First-principles data

According to ωB97X-D3(BJ), the transition state of the gas-phase ligand exchange Ta((CH3)3CN)(N(CH3)2)3 + BH3 → TaH((CH3)3CN)(N(CH3)2)2 + BH2N(CH3)2 (spin multiplicity 1, reaction step 2/2) has a tantalum–nitrogen distance for the bond that the reaction cleaves of 3.08 angstrom, a Ta–N Mayer BO (bond cleaved in the reaction) of 0.06, a boron–hydrogen distance for the bond that the reaction cleaves of 2.08 angstrom, a B–H Mayer BO (bond cleaved in the reaction) of 0.14, a Ta–H distance (bond formed in the reaction) of 1.82 angstrom and a Mayer bond order of the Ta–H bond formed in the reaction of 0.86.